According to r2SCAN+rVV10, TiTaCoAl5 in P4/mmm (remark: not the ground state) has a magnetic moment per atom of 0.43 μ_B/atom.
According to DFT (r2SCAN), SrCa2F6 in #162 (+1.6% equibiaxial strain in (0001), other strain components zero) (remark: without LO-TO splitting) has a top zone-centre optical mode of 374 cm^-1.
At the evGW0@r2SCAN level, La4O2TeS3 in #8 shows a calculated band-gap energy of 1.94 eV.
At the CHGNet 0.3.0 (machine-learned potential) level, Pt4AgTiCu4 in #47 (-4.5% equibiaxial strain in (100), other strain components zero) shows an energy relative to the unstrained structure of 80.18 meV per atom and a direction-averaged in-plane stress σ_ip (positive for tension) of -23.66 GPa.
At the WC level, η-AuSn4 in #68 (remark: without LO-TO splitting) shows a top zone-centre optical mode of 147 cm^-1.
At the PET-OMat-S (machine-learned potential) level, ZnMg3S3Se in #160 shows a formation energy per atom of -1.21 eV atom⁻¹.
At the DFT-PBEsol level, BeMg2Zn2Te5 in #160 shows a lowest q = 0 optical phonon frequency ν_opt (minus sign if imaginary) of 24.66 cm^-1, a relative permittivity ε_r (electronic contribution, averaged over directions) of 7.294 and a directionally averaged long-wavelength refractive index of 2.701.
At the hybrid DFT (HSE06) level, RbSbF6 in #148 shows a cell volume per atom of 26.2 A^3/atom.
At the rSCAN level, Pt4Al3Ga in Im-3m (remark: doubtful: it includes the strain energy of another functional's geometry) shows a formation energy referenced to the Pm-3m phases of PtAl and PtGa of 7.645 meV per atom.
According to hybrid DFT (HSE06), PbTiO3 in P21/m (+3% biaxial strain in the (100) plane, other dimensions held) has a calculated min. direct gap of 4.349 eV, an energy relative to the unstrained structure of 10.88 meV per atom and a direction-averaged in-plane stress σ_ip (positive for tension) of 3.556 GPa.
According to BEEF-vdW, Ba2MoZnN in #123 has a formation energy per atom of -0.13 eV atom⁻¹.
According to hybrid DFT (HSE06), BaNi2P2 in I4/mmm (+3.6% biaxial strain in the (001) plane) has a DOS near E_F (about ±0.2 eV) of 0.481 states/eV per atom, an energy relative to the unstrained structure of 26.74 meV per atom and a direction-averaged in-plane stress σ_ip (positive for tension) of 5.947 GPa.
At the DFT (r2SCAN) level, CsTlTiCl5Br in #44 shows a cell volume per atom of 29.5 A^3/atom.
According to r2SCAN+SOC, Zr2Zn3Ga in Pmm2 has a DOS near E_F (about ±0.2 eV) of 0.463 states/eV per atom.
According to MACE-MPA-0 (machine-learned potential), V6C3N in #146 has a K_0 of 292 GPa.
According to DFT (LDA), PoGa2S4 in #87 has a θ_D^el of 247.6 K.